{"compound": "ZrTi2Sn", "space_group": "P4_2/mmc", "system": "NM calculation", "method": "r2SCAN", "shear modulus μ [GPa]": 38, "Young's modulus of elasticity [GPa]": 104}
{"compound": "RbNaTe", "space_group": "P4/nmm", "method": "PBE", "shear modulus μ [GPa]": 8.5, "Young's modulus of elasticity [GPa]": 21}
{"compound": "Yb2InGe2", "space_group": "P4/mbm", "method": "r2SCAN", "shear modulus μ [GPa]": 41, "Young's modulus of elasticity [GPa]": 100}
{"compound": "BiPa4Te3", "space_group": "Im-3m", "system": "NM calculation", "method": "r2SCAN", "shear modulus μ [GPa]": 53.7, "Young's modulus of elasticity [GPa]": 137}
{"compound": "Sc3Pt2AuIn3", "space_group": "P-62m", "method": "r2SCAN", "shear modulus μ [GPa]": 49, "Young's modulus of elasticity [GPa]": 129}
{"compound": "Li2SrGeS4", "space_group": "I-42m", "method": "PBE", "shear modulus μ [GPa]": 22, "Young's modulus of elasticity [GPa]": 57}
{"compound": "ScNiIrSi3", "space_group": "I4/mmm", "method": "r2SCAN", "shear modulus μ [GPa]": 95.6, "Young's modulus of elasticity [GPa]": 241}
{"compound": "Mg2PdO4", "space_group": "Imma", "method": "PBE", "shear modulus μ [GPa]": 58, "Young's modulus of elasticity [GPa]": 153}
{"compound": "La2NiCuZn4", "space_group": "Amm2", "method": "PBE", "shear modulus μ [GPa]": 27, "Young's modulus of elasticity [GPa]": 73}
{"compound": "TaBe2", "space_group": "P6_3/mmc", "method": "r2SCAN", "shear modulus μ [GPa]": 127, "Young's modulus of elasticity [GPa]": 306}
{"compound": "EuTiN2", "space_group": "R-3m", "method": "r2SCAN", "shear modulus μ [GPa]": 128, "Young's modulus of elasticity [GPa]": 314}
{"compound": "TiNb2Ga", "space_group": "P4_2/mmc", "method": "PBE", "shear modulus μ [GPa]": 50, "Young's modulus of elasticity [GPa]": 134}
{"compound": "Rb2TlAuS2", "space_group": "Cc", "method": "r2SCAN+rVV10", "shear modulus μ [GPa]": 4, "Young's modulus of elasticity [GPa]": 12}
{"compound": "EuAl2Ge2", "space_group": "P-3m1", "method": "r2SCAN", "shear modulus μ [GPa]": 43.4, "Young's modulus of elasticity [GPa]": 106}
{"compound": "V5O6", "space_group": "P-1", "method": "r2SCAN+U", "shear modulus μ [GPa]": 99.9, "Young's modulus of elasticity [GPa]": 251}
{"compound": "rutile niobium dioxide", "method": "PBE", "shear modulus μ [GPa]": 98, "Young's modulus of elasticity [GPa]": 259, "expt.": "NbO2 (tetragonal, I41/a): shear modulus = 97.19 GPa (296 K, Hill average from single-crystal constants, ultrasonic pulse)"}